Q: What does LAK + Landauer transport give for W-for-Al substitution at the Σ7 [1̄11] (321) symmetrical tilt GB of NiAl (CsCl prototype) (solute coverage of 3.26 nm⁻²) (remark: the same calculation in r2SCAN missed its lab check on pure metals' clean boundaries; may not be converged)?
A: The excess specific resistance relative to the clean boundary is 0.584 fΩ m², the specific resistance (resistance × area) is 1.37 fΩ m², the electron reflection coefficient R (mean) is 58.9 % and the G/A (Landauer) is 0.4287 ×10¹⁵ S/m².

Task: estimate the r²SCAN + Landauer transport result for F at the (112̄3)[11̄00] symmetric tilt grain boundary in hcp Ru (Ru-site substitution, solute areal density 1.21 nm⁻²) (remark: this method missed its lab check on pure metals' clean boundaries; may not be converged).
Answer: excess specific resistance relative to the clean boundary 0.050 fΩ m², specific resistance (resistance × area) 0.699 fΩ m², electron reflection coefficient R (mean) 54.9 % and G/A (Landauer) 0.7855 ×10¹⁵ S/m²

Q: What does LDA + Landauer transport give for substitutional Mn (Si site) at the (111) twin boundary of NiSi in the MnP structure (solute coverage of 2.63 nm⁻²) (remark: the same calculation in r2SCAN missed its lab check on pure metals' clean boundaries; the solute hardly binds there; the solute's site lies off the boundary plane; the solute changed the boundary's structure; what a magnetic solute adds depends strongly on the functional; may not be converged)?
A: The excess specific resistance relative to the clean boundary is 0.31 fΩ m², the specific resistance (resistance × area) is 1.75 fΩ m², the electron reflection coefficient R (mean) is 52.2 % and the G/A (Landauer) is 0.2980 ×10¹⁵ S/m².

Q: What does LDA + Landauer transport give for Co at the Σ7(321)[1̄11] symmetric tilt GB in fcc Cu (Cu-site substitution, solute areal density 1.05 nm⁻²) (remark: the same calculation in r2SCAN missed its lab check on pure metals' clean boundaries; the solute hardly binds there; the solute's site lies off the boundary plane; the functionals differ widely on the added resistance; what a magnetic solute adds depends strongly on the functional; may not be converged)?
A: The excess specific resistance relative to the clean boundary is 0.098 fΩ m², the specific resistance (resistance × area) is 0.250 fΩ m², the electron reflection coefficient R (mean) is 22.2 % and the G/A (Landauer) is 0.8916 ×10¹⁵ S/m².

Q: What does LAK + Landauer transport give for Cu substituting for Al at the Σ11 (113)[11̄0] symmetric tilt grain boundary of L1₂ Al₃Sc (solute coverage of 0.9 nm⁻²) (remark: the same calculation in r2SCAN missed its lab check on pure metals' clean boundaries; the solute hardly binds there; the solute's site lies off the boundary plane; may not be converged)?
A: The excess specific resistance relative to the clean boundary is 0.050 fΩ m², the specific resistance (resistance × area) is 1.82 fΩ m², the electron reflection coefficient R (mean) is 51.0 % and the G/A (Landauer) is 0.2798 ×10¹⁵ S/m².

Q: What does LAK + Landauer transport give for Ru at the Σ3 (111)[1-10] symmetric tilt grain boundary in bcc W (substituting for W, 1.44 solute atoms per nm²) (remark: the same calculation in r2SCAN missed its lab check on pure metals' clean boundaries; may not be converged)?
A: The excess specific resistance relative to the clean boundary is 0.050 fΩ m², the specific resistance (resistance × area) is 1.73 fΩ m², the electron reflection coefficient R (mean) is 56.0 % and the G/A (Landauer) is 0.3243 ×10¹⁵ S/m².

Task: estimate the LAK + Landauer transport result for Sn at the Σ3 (111)[1-10] symmetric tilt grain boundary (coherent twin) in fcc Rh (substituting for Rh, 1.33 solute atoms per nm²) (remark: the same calculation in r2SCAN missed its lab check on pure metals' clean boundaries; the solute hardly binds there; the solute's site lies off the boundary plane; may not be converged).
Answer: excess specific resistance relative to the clean boundary 0.0828 fΩ m², specific resistance (resistance × area) 0.150 fΩ m², electron reflection coefficient R (mean) 25.1 % and G/A (Landauer) 1.675 ×10¹⁵ S/m²

Task: estimate the r²SCAN + Landauer transport result for H-doped Σ5 (210)[001] symmetric tilt grain boundary in fcc Al (interstitial segregant, 5.61 atoms/nm² of boundary) (remark: this method missed its lab check on pure metals' clean boundaries; the solute changed the boundary's structure; may not be converged).
Answer: excess specific resistance relative to the clean boundary 0.138 fΩ m², specific resistance (resistance × area) 0.574 fΩ m², electron reflection coefficient R (mean) 44.8 % and G/A (Landauer) 0.7797 ×10¹⁵ S/m²

Task: estimate the PBEsol + Landauer transport result for Sn substituting for Ti at the (131) twin boundary in C54 TiSi₂ (solute density 1.37 per nm², axis labels chosen so that a < b < c) (remark: the same calculation in r2SCAN missed its lab check on pure metals' clean boundaries; may not be converged).
Answer: excess specific resistance relative to the clean boundary 0.070 fΩ m², specific resistance (resistance × area) 1.99 fΩ m², electron reflection coefficient R (mean) 55.4 % and G/A (Landauer) 0.2781 ×10¹⁵ S/m²

Q: What does LDA + Landauer transport give for Co at the Σ3 (112)[1-10] symmetric tilt grain boundary in fcc Ir (substituting for Ir, 1.38 solute atoms per nm²) (remark: the same calculation in r2SCAN missed its lab check on pure metals' clean boundaries; what a magnetic solute adds depends strongly on the functional; may not be converged)?
A: The excess specific resistance relative to the clean boundary is 0.025 fΩ m², the specific resistance (resistance × area) is 0.582 fΩ m², the electron reflection coefficient R (mean) is 54.0 % and the G/A (Landauer) is 0.9280 ×10¹⁵ S/m².

Q: What does PBEsol + Landauer transport give for Zn substituting for Al at the Σ5 (310)[001] symmetric tilt grain boundary in θ-CuAl2 (solute coverage of 2.2 nm⁻²) (remark: the same calculation in r2SCAN missed its lab check on pure metals' clean boundaries; may include another fault beside the boundary; may not be converged)?
A: The excess specific resistance relative to the clean boundary is 0.013 fΩ m², the specific resistance (resistance × area) is 0.460 fΩ m², the electron reflection coefficient R (mean) is 30.6 % and the G/A (Landauer) is 0.6639 ×10¹⁵ S/m².